Computed values

- Ge substituting for Cu at the Σ5 (310)[001] symmetric tilt grain boundary in θ-CuAl2, one solute atom per 0.91 nm²: DFT-PBEsol (remark: not checked against measurements) ΔE_seg for the lowest-energy segregation site, bulk CuAl₂ substitutional reference (negative = attractive) -0.03 eV
- Ru on an Al site at the Al-terminated θ-CuAl₂(001)/Ta-terminated WC-type TaN(0001) coincidence interface, solute replacing the most compressed Al atom, one per 1.08 nm², 3:15 surface-cell coincidence, 15° rotation, strain on TaN 0.1% and -3.7%: DFT-r2SCAN (remark: not checked against measurements; an idealized interface, with no sites tried inside the TaN) energy change on moving the solute from a substitutional site in bulk CuAl₂ to the segregation site -1.12 eV
- Ti substituting for Al at the coincidence interface of Al-terminated θ-CuAl2(001) with O-terminated α-quartz SiO2(0001), one solute atom per 1.08 nm², matched at 3:5 surface cells, rotated by 15°, SiO2 strained by 3.5% and -0.4%: RPBE (remark: not checked against measurements; an idealized interface, with no sites tried inside the SiO2; the partner has distorted) ΔE_seg for the lowest-energy segregation site, bulk CuAl₂ substitutional reference (negative = attractive) -0.20 eV